DFT results

crystal  symmetry  system  theory  result
L21 AlCu2Sc  -  spin-orbit: if heavy  phonons alone in r2SCAN, at 300 K  phonon-limited resistivity at 300 K in r2SCAN, with any correction for spin-orbit coupling 13.41 μΩ cm; mean free path of electrons at 300 K in r2SCAN, with any correction for spin-orbit coupling 10.2 nm
Al2NiZr  Cmcm  spin-orbit: if heavy  phonons alone in r2SCAN, at 300 K  phonon-limited resistivity at 300 K in r2SCAN, with any correction for spin-orbit coupling 27.85 μΩ cm; mean free path of electrons at 300 K in r2SCAN, with any correction for spin-orbit coupling 7.9 nm
Zr2AlN  P63/mmc  spin-orbit: if heavy  phonons alone in r2SCAN, at 300 K  phonon-limited resistivity at 300 K in r2SCAN, with any correction for spin-orbit coupling 24.36 μΩ cm; mean free path of electrons at 300 K in r2SCAN, with any correction for spin-orbit coupling 7.1 nm
Al4ZnNi  P4/mcc  spin-orbit: if heavy  phonons alone in r2SCAN, at 300 K  phonon-limited resistivity at 300 K in r2SCAN, with any correction for spin-orbit coupling 8.51 μΩ cm; mean free path of electrons at 300 K in r2SCAN, with any correction for spin-orbit coupling 12.7 nm
Mg4PdPt  I422  spin-orbit: if heavy  the Boltzmann equation for a metal (on r2SCAN's electron-phonon coupling, with PBEsol's spin-orbit correction)  phonon-limited resistivity at 300 K in r2SCAN, with any correction for spin-orbit coupling 13.59 μΩ cm; phonon-limited resistivity at 300 K along the best direction in r2SCAN, with any correction for spin-orbit coupling 11.57 μΩ cm; ratio of the highest to the lowest resistivity by direction in r2SCAN, with any correction for spin-orbit coupling 1.80; mean free path of electrons at 300 K in r2SCAN, with any correction for spin-orbit coupling 18.9 nm; Drude lifetime of the electrons at 300 K 28.7 fs; resistivity at 300 K of a square wire 8 nm wide in r2SCAN, with any correction for spin-orbit coupling 39.9 μΩ cm
TaHfYB6  P6mm  spin-orbit: if heavy  the Boltzmann equation for a metal (on r2SCAN's electron-phonon coupling, with PBEsol's spin-orbit correction)  phonon-limited resistivity at 300 K in r2SCAN, with any correction for spin-orbit coupling 11.30 μΩ cm; phonon-limited resistivity at 300 K along the best direction in r2SCAN, with any correction for spin-orbit coupling 9.81 μΩ cm; ratio of the highest to the lowest resistivity by direction in r2SCAN, with any correction for spin-orbit coupling 1.66; mean free path of electrons at 300 K in r2SCAN, with any correction for spin-orbit coupling 25.9 nm; Drude lifetime of the electrons at 300 K 30.9 fs; resistivity at 300 K of a square wire 8 nm wide in r2SCAN, with any correction for spin-orbit coupling 30.3 μΩ cm
Ti2PTe2  R-3m  spin-orbit: if heavy  the Boltzmann equation for a metal (on r2SCAN's electron-phonon coupling, with PBEsol's spin-orbit correction)  phonon-limited resistivity at 300 K in r2SCAN, with any correction for spin-orbit coupling 56.33 μΩ cm; phonon-limited resistivity at 300 K along the best direction 40.04 μΩ cm; ratio of the highest to the lowest resistivity by direction 7.53; mean free path of electrons at 300 K in r2SCAN, with any correction for spin-orbit coupling 4.5 nm; Drude lifetime of the electrons at 300 K in r2SCAN, with any correction for spin-orbit coupling 9.6 fs; resistivity at 300 K of a square wire 8 nm wide in r2SCAN, with any correction for spin-orbit coupling 55.8 μΩ cm
ScZrN2  P4/mmm  spin-orbit: if heavy  phonons alone in r2SCAN, at 300 K  phonon-limited resistivity at 300 K in r2SCAN, with any correction for spin-orbit coupling 10.69 μΩ cm; mean free path of electrons at 300 K in r2SCAN, with any correction for spin-orbit coupling 10.7 nm